First-principles data

| formula | case | method | remark | result |
|---|---|---|---|---|
| a 3-atom Ir cluster on W(110) | lowest form found, unreacted with the surface | DFT-PBEsol | the same calculation in r2SCAN+rVV10 missed its lab check | binding energy per atom against isolated adatoms (positive if bound) 0.15 eV; energy to detach one atom as an isolated adatom 0.39 eV; energy per atom relative to the bulk metal -0.20 eV; binding energy per atom against free atoms (positive if bound) 8.58 eV |
| polar orthorhombic HfO2 doped with 6.25% Si (cation-site basis), dopant-ordered by filling adjacent cation planes perpendicular to the Pca2_1 c axis in turn | zero stress, Hf30Si2O64 supercell, single domain, axis 1 ∥ long axis, axis 3 ∥ P (fluorite reference) | DFT-r2SCAN | not checked against measurements | elastic constant C11 298 GPa; elastic constant C22 386 GPa; elastic constant C33 393 GPa; elastic constant C23 129 GPa; elastic constant C13 88 GPa; elastic constant C12 118 GPa |